hydroxylated monoclinic HfO2(-111), with 2.3 terminal OH, 2.3 bridging OH and 2.3 H2O per nm², surface Hf atom (bonded to 6 O, and to O of the adsorbate; 1.9 Å below the adsorbate-free surface's top heavy atom) beside intact adsorbed HCOOH, coverage 0.76 per nm² by HSE06 ΔSCF on r²SCAN+rVV10 geometries (remark: its lab check passed, but had no case like this; its calibration, in a metal, may not carry over; at best metastable, as a reacted form is lower; less sure for a transition metal in a compound) -> Hf 4f7/2 BE (vs. E_vac of the adsorbate-free surface, one-point calibration to experiment) 21.17 eV